We ran spin-polarized r²SCAN+rVV10 on geometries relaxed without spin on a shorted capacitor of polar (Pca21) Hf0.5Zr0.5O2 (001) between V-ended VN(111) electrodes (8 cation planes thick, ordered alloy, rock-salt VN strained to fit the film, abrupt single-domain model, polarization counted from cubic fluorite, polarized from bottom to top, with one O moved from the film's outermost layer into the electrode at the top interface, one per 79 Å², neutral cell) (remark: the same calculation in r2SCAN+rVV10 missed its lab check; an electrode reconstructed; the vacancy moved or changed its form; the defect may be spread over several sites; includes a change in the film far from the defect) and found that its energy to transfer that O atom into the electrode is 1.36 eV.